| Crystal | Symmetry | System | Method | Remark | Orbital contribution to the transverse MR ratio (3-axis avg., B·λ = 100 T·nm) [%] | Orbital contribution to the transverse MR ratio (3-axis avg., B·λ = 1000 T·nm) [%] | Orbital magnetoresistance with field parallel to current (average of three axes, B times mean free path = 100 T nm) [%] | Orbital magnetoresistance with field parallel to current (average of three axes, B times mean free path = 1000 T nm) [%] |
|---|---|---|---|---|---|---|---|---|
| LuB2C2 | P4/mbm | r2SCAN structure | r2SCAN + spin-orbit coupling + Boltzmann transport with a constant mean free path | not checked against measurements | 2.2 | 39 | 0.29 | 6.2 |
| Nb7Ru6B8 | P6/m, No. 175 | r2SCAN structure | r2SCAN + Boltzmann transport with a constant mean free path | not checked against measurements | 3.4 | 94 | 1.5 | 29 |
| half-Heusler MgCuBi | F-43m, No. 216 | r2SCAN structure | LAK + Boltzmann transport with a constant mean free path | not checked against measurements | 1.8 | 64 | 1.4 | 22 |
| Nb5Ga3 | I4/mcm | r2SCAN structure | r2SCAN + Boltzmann transport with a constant mean free path | not checked against measurements | 3.7 | 71 | 2.0 | 24 |
| Sr4Bi3 | I-43d | r2SCAN structure | r2SCAN + spin-orbit coupling + Boltzmann transport with a constant mean free path | not checked against measurements; without dispersion, so weakly bound layers or chains may lie too far apart | 3.9 | 68 | 3.0 | 24 |
| Nb2Se3 | P21/m | r2SCAN structure, axes b < a < c | HSE06 + Boltzmann transport with a constant mean free path | not checked against measurements | 2.9 | 68 | 1.4 | 28 |
| ZrAu3 | Pmmn, No. 59 | r2SCAN structure, axes a < c < b | r2SCAN + Boltzmann transport with a constant mean free path | not checked against measurements | 1.9 | 42 | 1.1 | 17 |
| La4Si4I3 | C2/m, No. 12 | r2SCAN structure, axes b < c < a | r2SCAN + Boltzmann transport with a constant mean free path | not checked against measurements; without dispersion, so weakly bound layers or chains may lie too far apart | 3.9 | 98 | 2.9 | 41 |
| Nb3Ga2 | P4/mbm, No. 127 | r2SCAN structure | PBEsol + Boltzmann transport with a constant mean free path | not checked against measurements | 1.6 | 37 | 0.53 | 7.6 |
| Ti2Pd3 | Cmcm, No. 63 | r2SCAN structure, axes c < b < a | HSE06 + Boltzmann transport with a constant mean free path | not checked against measurements | 3.3 | 73 | 2.0 | 32 |
| SrGaSn | P63/mmc, No. 194 | r2SCAN structure | r2SCAN + Boltzmann transport with a constant mean free path | not checked against measurements | 1.2 | 62 | 0.26 | 7.3 |
| Na3Hg2 | P42/mnm, No. 136 | r2SCAN structure | HSE06 + Boltzmann transport with a constant mean free path | not checked against measurements | 5.8 | 96 | 3.3 | 34 |
| NaPd3Si2 | Imm2, No. 44 | r2SCAN structure, axes c < a < b | r2SCAN + Boltzmann transport with a constant mean free path | not checked against measurements | 1.9 | 58 | 0.72 | 13 |
| Ca5Au3 | I4/mcm, No. 140 | r2SCAN structure | HSE06 + Boltzmann transport with a constant mean free path | not checked against measurements | 6.9 | 110 | 3.5 | 41 |
| Be4B | P4/nmm, No. 129 | r2SCAN structure | LAK + Boltzmann transport with a constant mean free path | not checked against measurements | 0.24 | 12 | 0.087 | 4.4 |
| CaRu2As2 | I4/mmm, No. 139 | r2SCAN structure | r2SCAN + Boltzmann transport with a constant mean free path | not checked against measurements | 0.39 | 15 | 0.14 | 5.2 |